{"formula": "Sr₄Si₄C₃", "sg": "P2₁", "xc": "HSE06", "calculated minimum vertical gap between the valence and conduction bands [eV]": 1.31}
{"formula": "Ca2LaY5Te8", "sg": "R-3m", "xc": "r2SCAN+rVV10", "B_0 [GPa]": 58}
{"formula": "MnGe₇O₁₆", "sg": "Immm", "xc": "HSE06", "highest magnetic moment on any atom [Bohr magnetons]": 2.59, "volume magnetization μ_0M [T]": 0.00, "energy of the lowest non-ferromagnetic order relative to the ferromagnetic state [meV per magnetic atom]": -2}
{"formula": "GaGeO₂N", "sg": "C2/m", "xc": "HSE06", "calculated energy band gap [eV]": 3.7}